Computed values

Within HSE, an As self-interstitial in luzonite-type In3GaAs4 [P-43m] is found to have a (+1/0) donor level above the valence band of 0.58 eV and a (+1/0) donor level below the conduction band of 0.00 eV.
O replacing N neighboring B replacing Si in β-Si3N4 was studied in PBE0, where its (0/−2) transition level above the valence band equals 5.48 eV.
P on S's site in CsPrS2 [R-3m] was studied in HSE (remark: further charges may be stable; 4f levels left out), where its (+3/0) transition level above the valence band equals 1.09 eV, its (+3/0) transition level below the conduction band equals 1.92 eV, its (0/−1) acceptor level above the valence band equals 1.36 eV and its (0/−1) acceptor level below the conduction band equals 1.65 eV.
Within r2SCAN+rVV10 with HSE06 band edges, N replacing S in ottemannite Sn2S3 (Wyckoff site 4c, atomic coordinates 0.02, 0.25, 0.39) is found to have a (0/−1) acceptor level above the valence band of 0.39 eV and a (0/−1) acceptor level below the conduction band of 0.85 eV.
Within DD-RSH-CAM, interstitial H in AgCu2PS4 [I-42m] is found to have a (+1/−1) transition level above the valence band of 1.57 eV and a (+1/−1) transition level below the conduction band of 1.37 eV.
Al replacing Mg in Ba2MgAs2 [Cmc21] was studied in HSE, where its (+1/0) donor level above the valence band equals 1.44 eV and its (+1/0) donor level below the conduction band equals 0.02 eV.
Within r2SCAN with HSE06 band edges, Eu replacing Cu in Cu2TiTe3 [C2/m] (4i position, fractional coordinates 0.29, 0, 0.57) (remark: further charges may be stable) is found to have a (+1/0) donor level above the valence band of 0.38 eV and a (+1/0) donor level below the conduction band of 0.02 eV.
A N vacancy in NaLiB2N2H10 [P-1] (2i position, fractional coordinates 0.11, 0.76, 0.14) was studied in DD-RSH-CAM, where its (+1/−1) transition level above the valence band equals 5.28 eV and its (+1/−1) transition level below the conduction band equals 2.90 eV.